DFT results

With HISS, we obtain for a Ge vacancy near the SiO₂/Si₀.₅Ge₀.₅(001) interface (Si₀.₅Ge₀.₅ strained to Si) (Si₀.₅Ge₀.₅ side of interface 2, d = 3.3 Å, NN = 2 Ge + 2 Si) (remark: one site in one model; shallow levels aren't counted; a nearby site is lower; a lower state of another sort isn't counted) a stable defect charge at EF − EV = 0, with EV that of Si₀.₅Ge₀.₅ of 1 e and a lowest-energy charge state with the Fermi level at the Si₀.₅Ge₀.₅ CBM of -1 e.